Simulation summary

Within DFT (r2SCAN), trigonal Ba3MgTaNbO9 (#156) is found to have a highest thickness-shear piezoelectric coupling K² of 0.7 %, a max. e31,f (clamped film) of 0.40 C m⁻² and a maximum energy harvesting figure of merit of 0.52 GPa.
Sb2O2(CO3) (Cm) was studied in r2SCAN+rVV10 and r2SCAN, where its highest thickness-shear piezoelectric coupling K² equals 29.9 %, its max. e31,f (clamped film) equals 0.74 C m⁻² and its maximum energy harvesting figure of merit equals 3.9 GPa.